Simulation summary

Calculations on missing O atom with F added, near the boundary of amorphous HfO2 on amorphous SiO2 (2.7 Å into the amorphous HfO2 from interface 1) with TASK (remark: one site in one model; a metastable level in HSE06; the glass itself may hold the carrier; the same calculation in HSE06 missed its lab check) yield a (+1/0) charge transition level above the VBM of amorphous HfO2 of 4.38 eV.